First-principles data

TbOCl in P4/nmm
functional: r2SCAN
r2SCAN-BTE phonon thermal conductivity at room temperature, maximised over all directions: 7.63 W/(m K)

tungsten diselenide in P63/mmc, no. 194, carriers: holes, per-atom: 0.02
functional: r2SCAN
superconducting critical temperature T_c at a hole concentration of 0.02 per atom in r2SCAN: 0.0 K
superconducting critical temperature T_c at a hole doping of 0.02 per atom (anisotropic theory, r2SCAN): 0.0 K
electron-phonon coupling strength calculated with r2SCAN at a hole concentration of 0.02 per atom: 0.10
logarithmic average phonon frequency ω_log at 0.02 holes per atom in r2SCAN: 15.9 meV

NaLi2Al3N12 in Pmn21, no. 31
functional: r2SCAN+rVV10
E_f: -0.61 eV atom⁻¹

Mn4Li3As4 in P-42m, no. 111
functional: r2SCAN
theoretical E_gap: 0.00 eV

ordered Mg0.25Cd0.75Sb2 in C222, no. 21, temperature: 300, bands: hse06, carriers: holes, doping: 19
functional: perturbation theory (r2SCAN)
ε_∞ (AMSET input): 16.5

CuTlO in P21/c, no. 14
functional: r2SCAN+U
E_f: -0.62 eV atom⁻¹

BeLi2GeS4 in C2221, no. 20
functional: r2SCAN
shear modulus: 20 GPa
Young's modulus: 53 GPa

Cr3VB8 in Cm, no. 8
functional: r2SCAN
maximum local moment m_max: 0.90 μB
magnetisation μ_0M: 0.00 T
abs((N_↑ − N_↓)/(N_↑ + N_↓)) at E_F: 0.00 %

NH4In4IBr4 in P-4
functional: r2SCAN+rVV10
shear modulus: 8 GPa
Young's modulus: 22 GPa

GaNiO3 in P-1, no. 2
functional: r2SCAN+U
theoretical E_gap: 0.70 eV

Al4Si3O12 in I-42d, no. 122, temperature: 300
functional: HSE06
c-axis lattice thermal conductivity at room temperature from the Boltzmann transport equation with HSE06: 15.53 W/(m K)

VAuCu2Se4 in P-42m, no. 111, (1 1 1) surface plane
functional: r2SCAN
remark: may be polar
surface energy γ: 0.51 J/m^2

Ag8Ba3 in P-6m2, no. 187
functional: r2SCAN+rVV10
average volume per atom: 27.3 Å³/atom

PbIn3Ni4Zr4Li3 in R3m, no. 160, temperature: 300
functional: r2SCAN
r2SCAN-BTE phonon thermal conductivity at room temperature, maximised over all directions: 6.03 W/(m K)
average lattice thermal conductivity κ_L at room temperature without isotope scattering (Boltzmann transport equation, r2SCAN): 6.13 W/(m K)
τ_4ph⁻¹/τ_tot⁻¹ for heat-carrying modes (r2SCAN-BTE, T = 300 K): 4.7 %
MFP below which phonons contribute 50% of κ_lat at room temperature (r²SCAN, BTE): 45.3 nm
r2SCAN-BTE κ_l ∥ a at room temperature: 5.86 W/(m K)
b-axis lattice thermal conductivity at room temperature from the Boltzmann transport equation with r2SCAN: 5.86 W/(m K)

Mg4SiS6 in Cc
functional: r2SCAN
average volume per atom: 21.6 Å³/atom

WTaNaKO6 in P4/mmm, no. 123
functional: r2SCAN
mass density: 7.14 g cm⁻³
energy relative to the most stable decomposition products: 13 meV/atom
crystal binding energy relative to isolated atoms: 6.09 eV atom⁻¹
DOS(E_F): 0.09 per eV per atom

OF7P in P1, no. 1
functional: BSE on r2SCAN
O K-edge linear dichroism: 23.96 Mb
energy of the first O K-edge peak below the conduction band minimum (BSE): 9.3 eV

C14 Laves phase Tc2Sc in P63/mmc, no. 194
functional: r2SCAN
average volume per atom: 16.8 Å³/atom

Cr2U2C3 in C2/m, no. 12, wavelength: 633, thickness: 10
functional: PBEsol
lowest principal plasma energy: 1.96 eV
intermediate principal plasma energy normalized to the largest: 0.89
power reflection coefficient at 633 nm: 57 %
plasmonic FOM (−Re ε/Im ε) at 633 nm: 0.00
perceptual lightness L*: 80
a* value: 0.00

SnSb2Te4 in R-3m, temperature: 600, bands: hse06, carriers: holes, doping: 19
functional: r2SCAN's bands fitted to HSE06's (with spin-orbit coupling)
bandgap of the input band structure (HSE06 with SOC): 0.12 eV

Cu13Mg6Co4Sb3O26 in R3, temperature: 300, grain: 50
functional: Boltzmann equation in PET-MAD, on a structure that the potential relaxed and DFT didn't
MLIP-BTE ratio of four-phonon to total scattering for heat-conducting modes at room temperature: 9.0 %
phonon mean-free-path at a normalised accumulated thermal conductivity of 0.5 at room temperature (Peierls–Boltzmann equation, ML interatomic potential): 139.1 nm
MLIP lattice thermal conductivity in the a direction at room temperature from the phonon BTE: 9.43 W/(m K)
κ_lat along the b axis at room temperature from the phonon Boltzmann equation with a machine-learned potential: 9.43 W/(m K)
phonon thermal conductivity along the c axis at room temperature from the BTE with an ML potential: 15.19 W/(m K)
direction-averaged κ_L for 50 nm grains at room temperature from the phonon BTE with an MLIP: 4.35 W/(m K)

Zr3Li2N4 in P63/mmc, no. 194, (0001) surface plane
functional: r2SCAN
vacuum work function: 2.19 eV

Cs4SiTe4 in P-43n, no. 218, (2 1 1) surface plane
functional: r2SCAN+rVV10
surface energy γ: 0.26 J/m^2

IrOs2Te6 in Pnma
functional: r2SCAN
average volume per atom: 23.9 Å³/atom